Within r²SCAN, TlBa2RuO6 in C2/m is found to have a ΔH<sub>f</sub> of -1.92 eV atom⁻¹.